Calculated properties

[r²SCAN] amorphous indium-zinc oxide (2:1 In:Zn), O atom (bonded to 4 In; 3.65 Å from the defect) at interstitial H (charge +1; as a hydroxyl; nearest metals Zn at 2.4 Å, In at 2.6 Å, Zn at 2.8 Å, In at 2.9 Å and In at 2.9 Å) (remark: such values missed their lab check; a learned potential made the glass): ¹⁷O quadrupolar coupling constant C_Q = -2.94 MHz, η (EFG) = 0.41
[rev-vdW-DF2] SiIN(CH3)2 adsorbed on Si-terminated Mo5Si3(110): sum of net atomic Bader charges over the adsorbate = -0.19 e, adsorption-induced work function shift Δφ for a surface area of 1.01 nm² per adsorbate = -0.02 eV, harmonic ν_max of the adsorbate = 2981 cm^-1
[HISS] monoclinic ZrO2 (P21/c, No. 14), Tc_Zr, net spin 2 μB at charge -1 and 1 μB at charge -2 (remark: the spin is unsure): mass-weighted displacement ΔQ between charge states -1 and -2 = 1.43 amu^½ Å, maximum atomic displacement between charge states -1 and -2 = 0.11 Å
[a collision-limit estimate on ωB97M(2)//PBE0-D3(BJ) with Lindemann falloff] gas-phase reaction Co(Me-amd)2 → Co(Me-amd) + Me-amd, Me-amd: N,N'-dimethylacetamidinate (remark: not checked against measurements; a ground state's spin is unsure): upper bound on the rate constant as log10(k/s⁻¹), 300 °C, 100 Pa N2 = -15.4
[PBEsol ΔSCF on r2SCAN+rVV10 geometries] bare β-Ga2O3(010), surface O atom (bonded to H and 2 Ga; 0.1 Å below the adsorbate-free surface's top heavy atom) beside reacted HCOOH (split into CHO2 (on Ga) and H (on O)), coverage 0.73 per nm² (remark: its lab check passed, but had no case like this; the surface is metastable, as it has a lower form; other products may be lower): BE(O 1s) relative to E_vac of the surface prior to adsorption (single-line experimental calibration) = 538.57 eV, oxygen 1s core-electron binding energy shift (ΔCEBE) from the same level in the substrate = 2.15 eV
[ωB97M-V/C-PCM//B3LYP-D4] the aqueous cleavage of the In-As bond of InCl2(H2O)-AsH2 (a cluster model of InAs) by H3PO4, 3 further explicit waters, etchant at 1 mol/L, a path on which the metal first binds the new group (remark: this method missed its lab check; includes the metal's uptake of water; the metal may hold too few waters): product-complex free energy at 25 °C, referenced to the free reactants = -4.3 kJ/mol
[r²SCAN] amorphous gallium-zinc oxide (1:1 Ga:Zn), O atom (bonded to 1 Ga and 2 Zn; 3.14 Å from the defect) at interstitial H (charge -1; as H on metal; nearest metals Zn at 1.6 Å, Zn at 1.7 Å, Ga at 3.2 Å, Ga at 3.2 Å and Ga at 3.5 Å) (remark: not checked against measurements; a learned potential made the glass; usually not the lowest form at this charge; includes a lasting rearrangement of the glass; without the cell's charged background, about 0.2 eV higher per unit of positive charge; with the core hole its sign may differ): initial-state O 1s binding energy relative to the average for oxygen in the defect-free film = -0.14 eV, O 1s BE shift (initial state only, same atom, defective minus pristine) = -0.29 eV
[B3LYP-D4/C-PCM] second transition state of Si-O bond breaking during aqueous etching of SiO2 with H3PO4 (modeled by the Si(OH)2F-OSi(OH)3 cluster), 1 further explicit water, etchant at 1 mol/L, associative path; at this point: H transfer: Si-O bond distance (bond to the leaving group) = 1.878 Å, absolute value of the imaginary frequency = 550 cm^-1